| Compound | Case | Functional | Remark | Magnitude of the vacuum-level step across the film [eV] |
|---|---|---|---|---|
| a free-standing (-101) film of 8 cation layers cut from monoclinic (P21/c) HfO2 | with 1 × (O replaced by NH) on each face per 35 Å² cell | r²SCAN on r²SCAN+rVV10 geometries | not checked against measurements; sensitive to the arrangement of H | 0.00 |
| unsupported 8-cation-layer ZrO2 (100) slab cleaved from the tetragonal P42/nmc phase | reference cell for hkl: 3.6 × 3.6 × 5.2 Å, adsorbate loading per face: 1 HF per 37 Å² | r²SCAN on r²SCAN+rVV10 geometries | not checked against measurements; sensitive to the arrangement of H | 0.00 |
| unsupported 5-cation-layer Hf0.5Zr0.5O2 (101) slab cleaved from the tetragonal P42/nmc phase | indexing cell: 3.6 × 3.6 × 5.2 Å, cation order: alternating Hf/Zr planes, HF coverage: 1 per 45 Å² cell on each face | r²SCAN on r²SCAN+rVV10 geometries | not checked against measurements; sensitive to the arrangement of H | 0.08 |